{"compound": "orthorhombic Fe2NiPt", "space_group": "Pmmm", "method": "EAM (force field)", "cell volume per atom [A^3/atom]": 11.8}
{"compound": "boron monophosphide (BP)", "system": "2D sheet", "method": "r2SCAN+rVV10", "lattice constant a [angstrom]": 3.199, "average nearest-neighbor distance ⟨dNN⟩ [angstrom]": 1.847, "thickness excluding van der Waals radii [angstrom]": 0.000}
{"compound": "monoclinic PdAuSn4Bi4", "space_group": "C2", "system": "1 + 1 superlattice", "method": "MACE-MPA-0 (machine-learned potential)", "bulk modulus [GPa]": 26}
{"compound": "trigonal HfTiCN", "space_group": "P3m1", "method": "PET-OMat-S (machine-learned potential)", "GH [GPa]": 128.4, "Young's modulus E in the Hill approximation [GPa]": 326.8, "C11 [GPa]": 453.7, "C12 [GPa]": 149.1, "C13 [GPa]": 119.4, "C33 [GPa]": 475.2}
{"compound": "VCrMo2N4", "space_group": "P-3m1", "system": "2 + 2 superlattice", "method": "DFT-PBE", "remark": "doubtful", "cell volume per atom [A^3/atom]": 9.3}
{"compound": "cubic Nb6InPt", "space_group": "Pm-3", "system": "1 + 1 superlattice", "method": "DFT-r2SCAN", "cell volume per atom [A^3/atom]": 17.9}
{"compound": "W2CrMoN4", "space_group": "P-3m1", "system": "1 + 1 superlattice", "method": "DFT-PBEsol", "remark": "doubtful", "cell volume per atom [A^3/atom]": 9.5}
{"compound": "Sn2GeSiO8", "space_group": "Pm", "method": "DFT-PBEsol", "mean separation ⟨d⟩ between tin and its 6 closest neighbors [angstrom]": 2.037}
{"compound": "rhombohedral ordered In0.5Al0.5P0.25As0.75", "space_group": "R3m", "method": "DFT-PBE", "cell volume per atom [A^3/atom]": 25.6}
{"compound": "HfSeTe", "system": "2D sheet, two layers, parallel, Te over Te", "method": "PBE+D3(BJ)", "D(E) averaged from about 0.2 eV below to about 0.2 eV above EF [states/eV per atom]": 0.218, "binding energy per unit area between the two layers [J/m^2]": 0.440}
{"compound": "ZrTiS4", "space_group": "P-3m1", "method": "PBE+D3(BJ)", "GH [GPa]": 30.83, "Young's modulus E in the Hill approximation [GPa]": 73.85, "C11 [GPa]": 140.0, "C12 [GPa]": 27.38, "C13 [GPa]": 8.03, "C33 [GPa]": 50.01}
{"compound": "WSeS", "space_group": "P-3m1", "system": "4 + 4 superlattice", "method": "PBE+D3(BJ)", "remark": "doubtful", "mean high-frequency relative permittivity": 12.51, "isotropically averaged refractive index n(λ → ∞)": 3.536}
{"compound": "orthorhombic Ti2Cr2CN3", "space_group": "Cmmm", "system": "1 + 1 superlattice", "method": "DFT-PBEsol", "D_calc [g cm⁻³]": 5.917, "average nearest-neighbor distance ⟨dNN⟩ [angstrom]": 2.009, "lattice constant a [angstrom]": 5.837, "cell length b [angstrom]": 8.333, "c-axis lattice parameter [angstrom]": 2.928, "mean separation ⟨d⟩ between titanium and its 6 closest neighbors [angstrom]": 2.073}
{"compound": "tetragonal SiC3", "space_group": "P-4m2", "method": "DFT-PBE", "cell volume per atom [A^3/atom]": 8.1}
{"compound": "rhombohedral ordered LiTa0.5Nb0.5O3", "space_group": "R3", "system": "2 + 2 superlattice", "method": "DFT-PBEsol", "direction-averaged hole mass mh (harmonic mean) [m0]": 1.895}
{"compound": "TiNbC", "space_group": "P3m1", "method": "vdW-DF-cx", "computed energy band gap [eV]": 0.00}